Within HSE, the (Ag_{Zn} + Na_{Zn}) complex in ZnO (charge 0, spin 1, about Cs symmetry, nucleus: Na with 4 O at 2.17 to 2.24 Å, part of the defect, 3.2 Å from the atom with the most spin) is found to have a ²³Na quadrupolar coupling constant CQ of 1.91 MHz, a ηQ of 0.15 and a Voronoi spin population of the atom of 0.001 electrons.